compound  space group  case  method  remark  result
CoO6RaTe  No. 149  point defect O_{i}^0, 27-atom supercell, referenced to the pure elements  PBEsol  -  E_form 2.38 eV
Nb3Se5  No. 1  -  r²SCAN+D3(BJ)  -  computed energy gap between occupied and unoccupied states 0.000 eV
Ge4La2Pd3Ti  No. 115  point defect Vac_{Pd}^0 (4-fold site), cell size N_atoms = 30  PBEsol  -  density of states within about 0.4 eV of the Fermi energy 0.542 states/eV per atom
Cd2MgSTe2  No. 8  (010)-oriented surface, 4.4 Å thick layer  HISS+SOC  -  E_vac − E_VBM 6.53 eV
In2GaAlTe4  I-42m  (100) surface, 12.4 Å film  HISS  doubtful: it includes the strain energy of another functional's geometry  surface energy γ 0.15 J/m²
Bi2F2OS  No. 26  (110)-oriented surface, 10.3 Å thick layer  LDA  doubtful: it includes the strain energy of another functional's geometry  surface energy γ 0.55 J/m²
Mo3S5Te  -  neutral S vacancy (site 4 of 5) in a sheet, 27-atom cell  r2SCAN  doubtful  CBM depth below vacuum 4.23 eV
ordered Ba0.75Ca0.25Te  No. 13  point defect Vac_{Ba}^0 (site 2 of 3), cell size N_atoms = 32  r2SCAN  doubtful: the moment doesn't fit the electron count, so bands are partly filled on this k-mesh  total magnetization of the cell 1.519 μB; maximum atom-resolved spin moment 0.176 μB
AlSnTi2  No. 123  point defect Vac_{Al}^0, cell size N_atoms = 32  r2SCAN  -  mean radial shift ⟨Δr⟩ of the defect's first neighbours (negative if inward) -0.013 Å; largest displacement of a host atom 0.066 Å
Ag2GeMgSe4  No. 82  (100)-oriented surface, 8.9 Å thick layer  HISS  -  computed minimum direct band gap 2.382 eV
Mg2PbSe4Sn  No. 25  point defect Pb_{Sn}^0, cell size N_atoms = 32  HSE06  -  mean radial shift ⟨Δr⟩ of the defect's first neighbours (negative if inward) 0.028 Å; largest displacement of a host atom 0.039 Å
CrMnV3  No. 15  point defect Cd_{Mn}, 1 out of 6  SOGGA  -  density of states within about 0.4 eV of the Fermi energy 0.788 states/eV per atom
Fe2NiSe4  No. 12  (001)-oriented surface, 15.6 Å thick layer  PBEsol  -  density of states within about 0.2 eV of the Fermi energy 0.863 states/eV per atom; spin polarisation near the Fermi level -15.76 %; maximum atom-resolved spin moment 2.215 μB
TiSn2PtSe8  P1  neutral Se vacancy (site 3 of 8), 24-atom cell, from the pure elements  rVV10  -  E_form 0.96 eV
ScPb2BiO6  P21/c  Sn substituting for Bi, 1 in 4  HSE06  -  computed largest eigenvalue gap in the neighborhood of the Fermi level 2.242 eV; computed energy gap between occupied and unoccupied states 0.000 eV
ordered Si0.5Ge0.5  No. 44  point defect Vac_{Si}^0 (site 3 of 5), cell size N_atoms = 32  r2SCAN  -  mean radial shift ⟨Δr⟩ of the defect's first neighbours (negative if inward) -0.072 Å; largest displacement of a host atom 0.176 Å